First-principles data

- SnNi2AuIn2 (Cmmm): r²SCAN density of states within about 0.2 eV of the Fermi energy 0.484 states/eV per atom
- NiCu5 (P2/m): LDA density of states within about 0.2 eV of the Fermi energy 0.413 states/eV per atom
- Ru3Ni7 (C2/m), on the lattice of Fe3Ni7: GGA-PBEsol density of states within about 0.2 eV of the Fermi energy 1.572 states/eV per atom
- Se<sub>5</sub>SrY<sub>4</sub> (R-3m), under +2.25% shear between [0001] and [1-100]: r²SCAN density of states within about 0.2 eV of the Fermi energy 0.378 states/eV per atom, energy relative to the unstrained structure 2.385 meV/atom, shear stress 1.362 GPa